- amorphous form of InGaZnO₄, O atom (neighbours Ga at 1.91 Å (which has 4 O), Ga at 1.96 Å (5 O), Ga at 1.97 Å (3 O), In at 2.47 Å (6 O); 3.25 Å from the defect) at an O vacancy (charge 0; the missing O was bonded to 1 Ga and 3 Zn; nearest metals Ga at 1.5 Å, Zn at 1.5 Å, Zn at 2.6 Å, Zn at 2.7 Å and Ga at 3.6 Å), convolved with a 1 eV broadening function, energies calibrated on the observed peak of ZnO: LAK with a full core hole on r²SCAN geometries (remark: not checked against measurements; a learned potential made the glass) peak cross-section of the O K-edge absorption (1st of 3 peaks) 1.05 Mb, peak cross-section of the O K-edge absorption (2nd of 3 peaks) 0.84 Mb, peak cross-section of the O K-edge absorption (3rd of 3 peaks) 0.83 Mb